Computed values

Q: What does r2SCAN meta-GGA give for Zr substituting for Ti (site 1 of 4) in Ti4Pt4Ge3Si (R3m) (1 in 12)?
A: The lattice parameter a is 4.204 angstrom, the lattice parameter c is 41.23 angstrom, the average distance from the dopant site to its 4 nearest neighbors is 2.650 angstrom and the atomic volume change ΔΩ/Ω_0 is 1.003 %.

Q: What does r²SCAN+rVV10 give for the AgCoF4 (010) surface (Cmmm, No. 65) (film 3.6 angstroms in thickness) (remark: not the ground state)?
A: The EA is 6.7 eV.

Task: estimate the DFT (PBEsol) result for MnFe3B4 (Pc).
Answer: average distance from Mn to its 7 nearest neighbors 2.141 angstrom and average distance from Fe to its 7 nearest neighbors 2.134 angstrom

Task: estimate the MACE-MPA-0 (machine-learned potential) result for Nb2PdAl3 (P6_3/mmc, No. 194).
Answer: elastic constant C44 72.72 GPa, isotropic Poisson ratio (VRH) 0.280, v_L (polycrystal) 6.460 km s⁻¹, v_t (polycrystal) 3.572 km s⁻¹ and Debye temperature (elastic) 471.0 K

Q: What does r²SCAN+SOC give for Mg4HfAg5 (P4/mmm, No. 123)?
A: The density of states within about 0.2 eV of the Fermi energy is 0.440 states/eV per atom.

Task: estimate the HISS result for a freestanding sheet of Bi5SbSe2Te7 (Cm, No. 8) (1L).
Answer: calculated band gap E_g 1.3 eV

Task: estimate the DFT (PBEsol) result for a neutral Fe vacancy (site 5 of 5) in Fe14AlSi (P4/mmm) (32-atom cell, from the pure elements).
Answer: formation enthalpy 1.8 eV

Q: What does rev-vdW-DF2 give for Sb4AsTe7 (P-3m1, No. 164)?
A: The density of states within about 0.4 eV of the Fermi energy is 0.378 states/eV per atom.